First-principles data

Ir_2 cluster on α-cristobalite SiO2(101) (4.9 Si-H/nm²), best structure found, including reacted configurations by r2SCAN+rVV10 (remark: this method missed its lab check; it reacts with the surface, and a lower structure may well be missing) → energy per atom relative to the bulk metal 2.90 eV, binding energy per atom against free atoms (positive if bound) 4.68 eV